formula	symmetry	system	method	ΔE<sub>ad</sub>(H<sub>2</sub>O) − ΔE<sub>ad</sub>(NH<sub>3</sub>) from DFT with r²SCAN [eV]
AcRh<sub>2</sub>Sn	Cmcm	slab: large	r²SCAN	-0.010
TaW<sub>3</sub>Ir<sub>4</sub>	Pmm2	slab: large	r²SCAN	0.53